Calculated properties

At the r²SCAN on HSE06 geometries level, Lu on the Hf site paired with an interstitial Cu atom (Lu_{Hf}–Cu_{i}) in m-hafnium(IV) oxide (charge -1, spin 1/2, about C1 symmetry, nucleus: O with 4 Hf at 2.11 to 2.30 Å, 2.87 Å from the atom with the most spin) (remark: this charge is never the stable one) shows a ¹⁷O CQ of -0.49 MHz and a ∫(ρ↑ − ρ↓) dV over the atom's Voronoi cell of 0.064 electrons.